DFT results

ordered Zn₀.₈Hg₀.₂O (C2/m) was studied in AM05, where its density of states within about 0.2 eV of the Fermi level equals 0.151 states/eV per atom.

ordered Hg₀.₃₇₅Mg₀.₆₂₅S₀.₈₇₅Se₀.₁₂₅ (P3m1) (ε_biax = -1% in the (0001) plane) was studied in SevenNet-l3i5 (machine-learned potential), where its volume equals 25 Å³ per atom.